{"formula": "SnTiBa2O6", "sg": "P4/mmm, #123", "xc": "DFT-HSE06", "theoretical band-gap energy [eV]": 3.90}
{"formula": "Cd3PBi", "sg": "Cmme, #67", "case": "at 2 GPa", "xc": "DFT-PBEsol", "unit-cell edge length a [Å]": 7.519, "unit-cell parameter b [Å]": 10.56, "lattice parameter c [Å]": 6.255, "crystal density [g cm⁻³]": 7.722, "average nearest-neighbour interatomic distance [Å]": 2.664, "shortest Bi–neighbor distance in the first coordination shell [Å]": 2.986}
{"formula": "ordered Cd0.5Zn0.5Te", "sg": "P3m1, #156", "xc": "DFT-PBEsol", "remark": "without LO-TO splitting", "highest-frequency Γ mode without LO–TO splitting [cm^-1]": 174}
{"formula": "LiS (lithium persulfide)", "sg": "P-62m, #189", "xc": "PET-OMat-S (machine-learned potential)", "volume per atom [Å³/atom]": 16.8}